zinc-blende magnesium oxide, neutral O interstitial, 32-atom supercell / r²SCAN / calculated largest eigenvalue gap in the neighborhood of the Fermi level: 3.892 eV / calculated energy gap between occupied and unoccupied states: 3.892 eV [measured: undoped MgO (phase not stated): band gap 7.8 eV (bulk value, approximate)]
ordered Hf0.5Zr0.5C (100) surface [P4/nmm], 8.2 Å slab / GGA-PBE / vacuum work function: 3.66 eV
PtPdSi2 (010) surface [Pmc21], 12.0 Å slab / r²SCAN+SOC / surface energy: 2.12 J m-2
MnCo3 [Pmmm] / r²SCAN / calculated band gap Eg: 0.00 eV
ordered PbS0.5Se0.5 [P3m1] / GGA-PBEsol / a-axis lattice constant: 4.138 Å / c-axis lattice parameter: 7.395 Å / D_calc: 7.957 g/cc / mean nearest-neighbour (NN) spacing: 2.961 Å / min. internuclear distance: 2.923 Å
ordered AlTe0.5Se0.5, two-dimensional (2D) nanosheet / GGA-PBEsol / E_form: -0.46 eV atom⁻¹
Hf2TiSnS8 [Pm], two-dimensional (2D) nanosheet, 2-layer-thick film / DFT-LDA (remark: doubtful) / E_vac − E_CBM: 6.13 eV
In4GaP2As3 [Imm2] / GGA-PBE / bulk modulus B: 54 GPa